First-principles data

tetragonal Pb3S2Se (I4/mmm) | PBEsol | bulk modulus K 58 GPa
face-centered cubic Ni | PW91 | bulk modulus K 197 GPa [measured: bulk modulus 190 GPa (polycrystal, 300 K)]
cubic CaAl2S4 (calcium aluminum sulfide) (Fd-3m) | PBEsol | bulk modulus K 76 GPa
tetragonal ordered MgS0.25Te0.75 (P-4m2) | PET-MAD-S 1.6 (machine-learned potential) | bulk modulus K 39 GPa
purple plague (AuAl2) (Fm-3m) | PET-MAD-S 1.6 (machine-learned potential) | bulk modulus K 102 GPa
orthorhombic Ga2AlNAs2 (Imm2) | PET-OMat-S (machine-learned potential) | bulk modulus K 84 GPa
cubic ZrN | LDA | bulk modulus K 284 GPa [measured: bulk modulus 249 GPa (cubic rocksalt)]
inverse spinel Mg2SnO4 (Imma) | PBE | bulk modulus K 130 GPa
CoAg (P-6m2) | PET-OMat-S (machine-learned potential) | bulk modulus K 125 GPa
orthorhombic Y3Sc4GaN8 (yttrium scandium gallium nitride) (Pmmm) | PBEsol | bulk modulus K 191 GPa
GaY2N3 (P3m1) | PBEsol | bulk modulus K 123 GPa
cubic NiGe (nickel germanide) (Pm-3m) | PBEsol | bulk modulus K 155 GPa
trigonal Zr-Ta compound Zr2Ta (P3m1) | PET-MAD-S 1.6 (machine-learned potential) | bulk modulus K 105 GPa
SnZrSi2O8 (I-4m2) | SevenNet-l3i5 (machine-learned potential) | bulk modulus K 194 GPa
rhombohedral CrMn3Ge4 (chromium manganese germanide) (R3) | PET-OMat-S (machine-learned potential) | bulk modulus K 120 GPa
trigonal CsYMoWO8 (P3m1) | PBE | bulk modulus K 19 GPa
tetragonal AlSc2InN4 (aluminum scandium indium nitride) (I4/mmm) | MACE-MPA-0 (machine-learned potential) | bulk modulus K 203 GPa
FeNiB (Amm2) | MACE-MPA-0 (machine-learned potential) | bulk modulus K 225 GPa
fcc Al | WC | bulk modulus K 85 GPa [measured: bulk modulus 70 GPa (typical value)]
cubic Li3Ge (lithium germanide) (Fm-3m), at the lattice parameters of Li3Pb | r2SCAN+D3(BJ) | bulk modulus K 15 GPa
Co (Fm-3m) | LDA | bulk modulus K 269 GPa [measured: bulk modulus 187 GPa (fcc)]
orthorhombic Ta-W compound TaW2 (Fmmm) | CHGNet 0.3.0 (machine-learned potential) | bulk modulus K 281 GPa
trigonal Fe-Co-Pd compound Fe2Co5Pd3 (P3m1) | EAM (force field) | bulk modulus K 170 GPa
Mg2HgSeTe2 (I-4m2) | PBEsol | bulk modulus K 41 GPa